First-principles data

According to RPBE on r²SCAN geometries, Si substituted at the Pd position in non-crystalline Pd80Si20 (unweighted average over sites) (remark: the same calculation in r2SCAN missed its lab check; a learned potential made the glass; some hops differ from the host atom's; only 2 sites gave a value; sites were chosen for an easy hop of the host's atom) has an activation energy of the vacancy hop relative to Pd's own (barrier difference less binding) of -0.40 eV.
At the PBEsol on r²SCAN geometries level, Mg substituted at the Pd position in non-crystalline Pd80Si20 (unweighted average over sites) (remark: the same calculation in r2SCAN missed its lab check; a learned potential made the glass; some hops differ from the host atom's; only 1 site gave a value; sites were chosen for an easy hop of the host's atom) shows an activation energy of the vacancy hop relative to Pd's own (barrier difference less binding) of -0.17 eV.